Within r²SCAN on r²SCAN+rVV10 geometries, an O atom (in C8H11O2Si; bonded to C and Si) of the adsorbed product of the step O-H* + SiPh(OMe)3 → O-SiPh(OMe)2* + MeOH on am-SiO₂ with a surface OH concentration of 4.1 per nm² (coverage 0.69 per nm²) (remark: one small patch, and a learned potential made the glass; the surface is metastable, as it has a lower form; the product may have lower forms) is found to have a net Bader charge of the oxygen atom in the ground state of -1.39 e, a final-state partial charge on O from Bader analysis, including the charge of the core hole of -0.78 e and a screening electrons gained by the adsorbate with the core hole (Bader count, which overstates charge transfer) of 0.08.